MgAs2O6 [P42/mnm] by r2SCAN+rVV10 → density 5.35 g/cc, E_hull (compound itself excluded from the hull) 106 meV/atom, cohesive energy 4.52 eV per atom